When BP with 10^18.95 beryllium dopant atoms per cubic centimetre, synthesized at 1100 °C with the anion share set to 0.24 is calculated with HSE (25% exact exchange, 33% in cubic BN) defect energies in mass action (remark: in holes, at the solubility limit), the log10 of the maximum achievable doping in cm⁻³ is 18.84.
When RbSbF₆ [R3̄, #148] is calculated with r2SCAN+rVV10, the atomic volume is 15.3 A^3/atom.
When CaThGe₃ [P4̄m2, #115] (pair: Ca Th) is calculated with PET-MAD, in a cluster expansion on structures that the potential relaxed and DFT didn't, the cluster-expansion antisite content at 1000 K based on a machine-learning force field is 0.0 % and the chemical ordering energy from a cluster expansion fitted to a machine-learning potential is 118 meV per atom.
When the (10-10) surface of BaCu3Zn2 [P6/mmm] is calculated with r2SCAN, the γ_surf is 0.73 J/m^2.
We ran r2SCAN on the (100) surface plane of Lu₃Ir [Pnma, #62] and found that its work function φ is 2.82 eV.
When LaTaO4 [C2/c] is calculated with r2SCAN, the net spin moment is 0.00 μB/atom.
When CuAlTe₂ [Pna2₁, #33] is calculated with r2SCAN, the net spin moment is 0.00 μB/atom.
When GaAs with 43% AlAs, doped with 10^18.2 cm⁻³ Mg, grown at 800 °C with anion share 0.5 is calculated with VASP (PBEsol with hybrid band edges), the log₁₀ of the free-hole density nh in cm⁻³ is 18.06, the thermal ionisation energy of the acceptor is 0.0364 eV and the supersaturation (μ − μ_sat) is -0.0529 eV.
We ran r2SCAN on Li₃GaN₂ [Ia3̄, #206] and found that its formation energy is -0.66 eV/atom.
We ran r2SCAN on the (111) surface plane of CoB [Cmcm, #63] (no spin) and found that its γ_surf is 2.27 J/m^2.
When ilmenite-type CdGeO₃ is calculated with r2SCAN, the formation energy is -1.63 eV/atom.
When Si: the Si(001) surface with 1 P and 1 H added, structure 3baeba is calculated with our DFT code (PBEsol), the energy relative to the initial configuration is -1.69 eV.
When LaZn₃P₃ [Pnma, #62] is calculated with r2SCAN+rVV10, the net spin moment is 0.00 μB/atom.
We ran r2SCAN+rVV10 on LuThSb [I4/mmm, #139] (remark: the magnetic order is undecided) and found that its energetic preference for ferromagnetism over the lowest-lying alternative ordering is -1 meV per magnetic atom.
When CuGaO₂ grown in a hydrogen ambient (10^−2 bar, 1100 °C, anion share 0.45, Cu share 1) with Mg at a doping level of 10^20.63 cm⁻³ and given a post-growth anneal at 775 °C is calculated with our DFT code (r2SCAN) (remark: hydrogen from H2 or its compound with the anion, whichever gives it the lower chemical potential), the log10(compensating charge concentration [cm^-3]) is 15.42.
When Th₂N₂S [P3̄m1, #164] is calculated with r2SCAN+rVV10, the density is 9.04 g cm⁻³, the decomposition energy ΔEd (compound minus competing phases) is -284 meV per atom and the atomisation energy per atom is 7.39 eV/atom. Measurements on Th2N2S (P-3m1) find a density of 9.04 g/cm³ (Ce2O2S type, X-ray density, X-ray diffraction).
When the (110) surface of BaNiS2 [P4/nmm] (no spin) is calculated with PBE, the work function φ is 4.20 eV.
We ran VASP (LDA) on ballistically displaced In in AlAs subjected to +2.3% strain and found that its TDE is 9.99 eV, its Frenkel energy is 5.23 eV, its recombination barrier is 0.303 eV and its defect-pair relaxation volume V_rel is -1.27 Å³.
When Li2BaCaH6 [P4/mmm] is calculated with r2SCAN, the atomic volume is 11.1 A^3/atom.
We ran r2SCAN on the (001) surface plane of Pt₅ZnP [P4/mmm, #123] and found that its γ_surf is 1.43 J/m^2.
When LiZn₅SiP₉ [Pnma, #62] is calculated with r2SCAN, the formation energy is -0.32 eV/atom.
When a cubic solid solution of 20% AlN in GaN doped with magnesium to 10^16.2 cm⁻³, grown at 1200 °C with an anion share of 1 and a hydrogen partial pressure of 10^0 bar, and post-annealed at 800 °C is calculated with VASP (PBEsol with hybrid band edges) (remark: hydrogen from H2 or its compound with the anion, whichever gives it the lower chemical potential), the thermal ionisation energy of the acceptor is 0.190 eV.
We ran r2SCAN+rVV10 on the (110) surface plane of half-Heusler HfIrSb and found that its depth of the valence band maximum below the vacuum level in semilocal DFT is 4.46 eV and its semilocal electron affinity χ = E_vac − EC is 3.08 eV.
When LuYIr₂ [Fm3̄m, #225] is calculated with r2SCAN, the formation energy is -0.93 eV/atom.
We ran r2SCAN+rVV10 on Ca(OH)Cl [P6₃mc, #186] and found that its atomic volume is 15.6 A^3/atom.
We ran r2SCAN on DyH₂ [Fm3̄m, #225] (remark: 4f moments left out) and found that its net spin moment is 0.00 μB/atom.
We ran DD-r2SCANH with spin-orbit coupling on scheelite-type ZrGeO₄ and found that its DD-r²SCANH Eg(min. direct) − Eg(fundamental) is 0.16 eV.
We ran r2SCAN+rVV10 on YbUO4 [R-3m] and found that its density is 10.57 g cm⁻³, its decomposition energy ΔEd (compound minus competing phases) is -31 meV per atom, its atomisation energy per atom is 6.96 eV/atom and its total density of states (TDOS) at EF is 0.68 per eV per atom.
We ran our DFT code (rVV10) on Cu on Al in OFF-type silica with 4 Ge and found that its BE of CO is 139 kJ/mol, its BE of N₂ is 70.0 kJ/mol, its BE of CO₂ is 45.6 kJ/mol and its pore-limiting diameter (PLD) is 5.8 Å.
When CO/MgO(001) (Zn site, ε = +2%) is calculated with PBE-D3, the distance to the site is 2.38 Å and the change in the vacuum level is -0.046 eV.
When Pr₃Al₄Si₆ [P3̄m1, #164] is calculated with r2SCAN, the atomic volume is 21.2 A^3/atom.
When delafossite AgInO₂ [R3̄m, #166] is calculated with optB86b-vdW, the density is 7.09 g cm⁻³ and the decomposition energy ΔEd (compound minus competing phases) is -24 meV per atom.